Simulation summary

| formula | space group | case | theory | remark | result |
|---|---|---|---|---|---|
| TiVO4(001) surface | C2/m | slab thickness = 6.2 Å | MVS | - | max. atomic spin moment ms 0.947 Bohr magnetons |
| SnGe2C | P-6m2 | neutral germanium-on-tin antisite, relative to the pure elements, supercell of 32 atoms | r2SCAN+D3(BJ) | doubtful: it includes the strain energy of another functional's geometry | formation energy 0.57 eV |